Calculated properties

DFT-HSE06 run on HfO2 (hafnium oxide) in Pca21, No. 29, La-Si pair (La_Hf–Si_Hf), charge 0, spin 1/2, about C1 symmetry, nucleus: Hf with 7 O at 2.05 to 2.31 Å, 2.16 Å from the atom with the most spin (remark: a lower, rearranged state exists; the electron may be partly the host's own; the isotropic part lacks core polarization) finished: principal ¹⁷⁷Hf hyperfine value (smallest in size) = 0.04 MHz, principal ¹⁷⁷Hf hyperfine value (middle in size) = -5.88 MHz, principal ¹⁷⁷Hf hyperfine value (largest in size) = -6.71 MHz